First-principles data

At the rev-vdW-DF2//r²SCAN+rVV10 level, I/NiSi(010) (coverage 7.1 atoms nm⁻², clean starting surface, Pnma cell with b shortest) (cell area 1.13 nm²) (remark: a rebuilt layer, which a real surface needn't reach; the starting surface has a lower form) shows a work function Φ of 5.24 eV and a work function change upon surface modification of 0.37 eV.

At the transition-state theory on HSE06-D3(BJ)//r²SCAN+rVV10 level, the reaction O-H* + SiMe(NMe2)3 → O-SiMe(NMe2)2* + HNMe2 (SiMe(NMe2)3 = tris(dimethylamino)(methyl)silane) on methylated amorphous SiO2 (a model of SiOCH), with 2.8 Si-CH3 and 1.4 OH per nm² (1.45 nm² cell, gas at 10 Pa) (remark: r2SCAN+rVV10 missed its lab check on sticking probabilities; one patch of a glass that a learned potential made; the slab may have a lower form) shows a log₁₀ of the net reaction rate per surface site (s⁻¹) at 150 °C, side reactions ignored of -2.1, a log₁₀ of the net reaction rate per surface site (s⁻¹) at 250 °C, side reactions ignored of -2.4, a log₁₀ of the net reaction rate per surface site (s⁻¹) at 350 °C, side reactions ignored of -2.6 and a log₁₀ of the net reaction rate per surface site (s⁻¹) at 450 °C, side reactions ignored of -2.8.

According to r²SCAN+rVV10, one HCl molecule in amorphous Si28B6P4O75 (BPSG, 3 B : 2 P : 14 Si) (at the minimum-energy site of one simulation cell, centre 2.67 Å from the closest atom of the guest-free glass, closest contact H···O = 1.48 Å) (remark: not checked against measurements; the glass is a bond-switching model; for the intact gas, which may also react with the glass) has a solution energy (relative to the free gas, negative if bound) of -0.61 eV and a zero-point energy correction to the solution energy of 0.05 eV.

At the CCSD(T)//ωB97X-D3(BJ) level, the gas-phase ion-pair dissociation e⁻ + CCl2BrI → CCl2I⁺ + Br⁻ + e⁻ (remark: not checked against measurements) shows a thermochemical threshold at 0 K of 6.78 eV.

At the r²SCAN ΔSCF on r²SCAN+rVV10 geometries level, a surface Ru atom (bonded to 9 Ru, and to Cl of the adsorbate; 1.2 Å below the adsorbate-free surface's top heavy atom) beside intact adsorbed AlCl3 on (2×2)-O_hcp/Ru(0001) at θ_O = 0.25 (surface coverage 0.99 nm⁻²) (remark: its lab check passed, but had no case like this) shows a binding energy of the Ru 3d5/2 photoemission line (zero at the Fermi level, calibrated using one measured line) of 279.66 eV, a XPS chemical shift of Ru 3d5/2 from the substrate component of -0.34 eV, an initial-state contribution to the Ru 3d5/2 core-level shift relative to the substrate peak of -0.31 eV and a relaxation contribution to the Ru 3d5/2 chemical shift with respect to the substrate peak of -0.03 eV.

According to ωB97M-V/SMD//B3LYP-D4 with no outer waters, the aqueous conversion of [Ru(C2H5O7P2)(OH)(H2O)3]⁻ (octahedral, doublet, ligand bound by 2 phosphoryl O, protonated at alcohol O and phosphoryl O) to [Ru(C2H4O7P2)(H2O)4]⁻ (octahedral, doublet, ligand bound by 2 phosphoryl O, protonated at alcohol O) (balanced by liquid water; ligand, in any protonation state: 1-hydroxyethane-1,1-diphosphonate) (remark: not checked against measurements) has a ΔG°(25 °C) of 11.6 kJ mol⁻¹.

According to r²SCAN+rVV10, the reaction HCl(g) → Cl(surface) + 1/2 H2(g) on Cl adsorbed on clean Mo(110), coverage 10.7 nm⁻² (cell area 0.84 nm²) (remark: this method missed its lab check) has a mean ΔE_rxn from zero up to this coverage of -1.76 eV.

At the ωB97M-V//r²SCAN+rVV10 level, the reaction RuCpEt(CO)2 → RuC9H10O2* (in which the surface's Si-N bond parts; RuCpEt(CO)2 = dicarbonyl(cyclopentadienyl)(ethyl)ruthenium) at a full inhibitor layer of acetic acid (bound by AcOH + NH2* → C2H3O2* + NH3; 4.3 per nm²) on amorphous Si3N4 with surface densities of 4.3 NH2 and 4.3 NH per nm² (supercell area of 1.16 nm²) (remark: not checked against measurements; its edge-sharing tetrahedra may be unusually reactive; one patch of a glass that a learned potential made; the slab has a lower form) shows a transition-state level, with the zero of energy at the separated reactants of 0.89 eV, an activation barrier from the adsorbed state of 1.83 eV, a ΔETS, inhibited minus uninhibited surface, each at its best site of 0.45 eV and an energy of the adsorbed products relative to the separated reactants of -0.42 eV.

According to LAK + Boltzmann transport with a constant mean free path, Lu3Ir [Pnma] (r2SCAN structure, axes c < a < b) (remark: the same calculation in r2SCAN missed its lab check; the mean Hall coefficient's sign depends on the scattering that is assumed) has an ordinary Hall coefficient R0 at 295 K in a weak field parallel to a (negative for electron-like carriers) of -4.04 ×10⁻¹⁰ m³/C, an ordinary Hall coefficient for B ∥ b and ωcτ ≪ 1 at 295 K (RH < 0 for electrons) of 0.916 ×10⁻¹⁰ m³/C, an ordinary part of the weak-field Hall coefficient at 295 K for H//c (RH < 0 if electron-like) of -4.47 ×10⁻¹⁰ m³/C and an orientationally averaged weak-field ordinary Hall coefficient at 295 K of -2.53 ×10⁻¹⁰ m³/C.

At the rev-vdW-DF2 level, OH occupying one Se site in an unsupported 1T-phase ZrSe2 monolayer (remark: depends on the cell's size; a lower bound, as the guest's own compounds aren't counted; not checked against measurements) shows a formation energy of the neutral defect under Zr-rich conditions, with O from O2 gas and H from H2 gas of -4.24 eV and a formation energy of the neutral defect under Se-rich conditions, with O from O2 gas and H from H2 gas of -2.30 eV.

According to LAK on r²SCAN geometries, an In atom (neighbours O at 2.09, 2.15, 2.17 and 2.24 Å; H at 1.90 Å; nearest metal In at 3.21 Å; 1.9 Å from the defect) at an O vacancy holding one H (charge -1; as H on metal; the missing O was bonded to 4 In; nearest metals In at 2.1 Å, In at 2.3 Å, In at 2.3 Å, In at 2.6 Å and Ga at 3.1 Å) in amorphous indium gallium oxide with an atomic In:Ga ratio of 1:1 (remark: such values missed their lab check, which had only other elements; a learned potential made the glass; it may ionize in a larger cell; metals trap two of the electrons, and in HSE06 such forms are almost never as stable as charge +1) has a ¹¹⁵In C_Q of 335 MHz and an EFG asymmetry parameter η of 0.26.

According to rev-vdW-DF2 on r²SCAN+rVV10 geometries, one CH4 molecule in amorphous SiO2 with one OH group to six Si (modelled as Si36O75H6) (remark: not checked against measurements; the glass is a bond-switching model) has an insertion energy at the most favorable site (from the gas phase, negative when bound, median across 5 cells) of -0.30 eV.